First-principles data

compound; symmetry; system; method; remark; result
clean anatase TiO2(101); -; reaction Ti(hfac)3* + Hhfac(g) → Ti(hfac)4* + H* (on O) at a top Ti atom (originally bonded to 5 O), 1.55 nm² surface cell; RPBE//r2SCAN+rVV10; "not checked against measurements; a state may be metastable; crowded by its periodic images"; reaction energy ΔE for taking up the ligand 1.97 eV
silicon (100) surface (2×1) whose dimers each carry one hydrogen atom and one OH group, with all the groups on the same side of the row; -; "F atom (in CHF2; bonded to C; one of 2 alike) of reacted CF2 (turned into CHF2 (with H from the slab, on O)), areal coverage of 0.85 per square nanometer"; PBEsol ΔSCF on r2SCAN+rVV10 geometries; "not checked against measurements; other products may be lower"; ΔEB(F 1s) relative to C-bonded F in CF2 gas -4.18 eV
second transition state in the aqueous oxidation of the Si-Si bond of Si(OH)2-Si on an edge of a ten-atom cage cut from silicon and capped with H, as on a (100) face (a cluster model of silicon) by HO2⁻; -; "3 further explicit waters, etchant at 1 mol/L, multistep oxidation; at this point: Si-O forms, Si-Si breaks, O-O breaks and H transfer"; B3LYP-D4/C-PCM; -; "Si–Si_LG distance (LG: leaving group) 2.569 Å; absolute value of the imaginary frequency 258 cm^-1"
bulk CoCl2; R-3m; etch reaction CoCl2(s) + NH3(g) → CoCl2(NH3)(g); ωB97M-V//r2SCAN+rVV10; only r2SCAN+rVV10 has a lab check's verdict; energy of the overall reaction per atom removed 1.21 eV
freestanding HfO2 membrane with (101) faces and 5 cation layers, derived from the tetragonal P42/nmc polymorph; -; hkl in the 3.6 × 3.6 × 5.2 Å cell setting, 4 H2O/45 Å² adsorbed on each face; LDA on r2SCAN+rVV10 geometries; not checked against measurements; bulk energy of the parent phase with respect to monoclinic P21/c bulk 114.6 meV per cation
HCl adsorbed on AlN(0001), with NH2 on three in four of the top Al atoms and NH3 on the rest; -; coverage 1.00 per nm², intact; RPBE-D3//r2SCAN+rVV10; "not checked against measurements; the slab has an unscreened polarization field; at best metastable, as a reacted form is lower in r2SCAN+rVV10"; adsorption energy E_ads (negative = exothermic) -0.15 eV
reaction NbCp(CO)4* + H* → Nb(CO)4* + CpH* on Si-terminated NbSi2(10-12); -; -; r2SCAN+rVV10//rev-vdW-DF2; "this method puts whole depositions too far uphill; the surface itself rearranges"; reaction energy at infinite separation of the adsorbed species -0.65 eV
dissociation of adsorbed CH3NC(CH3)NCH2O into adsorbed CH3NC(CH3)NCHO and H on Cu(111); -; -; rev-vdW-DF2; not checked against measurements; reaction energy at infinite separation of the adsorbed species -0.34 eV
gas-phase reaction PCl3 + H2O → PCl2(OH) + HCl; -; -; transition-state theory on r2SCAN-D4//PBE0-D3(BJ); "not checked against measurements; the barrier from the reactants' complex may be much higher"; "log10 of the pseudo-first-order rate constant in s⁻¹ at 100 Pa of co-reactant and 200 °C -14.5; log10 of the pseudo-first-order rate constant in s⁻¹ at 100 Pa of co-reactant and 300 °C -11.5; log10 of the pseudo-first-order rate constant in s⁻¹ at 100 Pa of co-reactant and 400 °C -9.4"
hexagonal SiC; P63mc, #186; (0001) Shockley partial with b = 1/3⟨1-100⟩ and 30° character, 4H polytype, Burgers vector 1/3⟨1-100⟩, line along ⟨11-20⟩, glide plane (0001), core structure: shuffle set, without the glide set's core column, dipole array with cores 17 Å apart; HSE06 on r2SCAN geometries; "this method missed its lab check; the cell has little or no gap, so it may not be converged; bands overlap or are partly filled"; "highest occupied level relative to the bulk VBM, over both cores (bulk band gap 3.14 eV) 1.36 eV; lowest unoccupied level relative to the bulk VBM (over both cores, bulk band gap 3.14 eV) 1.65 eV"
Si2N2O; Cmc21; interstitial B, in the lowest form on its migration path; PBEsol; not checked against measurements; "relaxation volume at charge -1, Fermi level at the top of the valence band 12.0 Å3; V_rel (q = -1, EF = CBM) 1.7 Å3"
amorphous InGaZnO4 (cooled at 3 K/ps); -; O atom (bonded to 1 In and 2 Ga at 1.83 to 2.11 Å), defect-free, quenched sample 8; LAK on r2SCAN geometries; "such values missed their lab check; a learned potential made the glass; the sign means little, as η is near 1"; C_Q (e²qQ/h) of ¹⁷O -3.76 MHz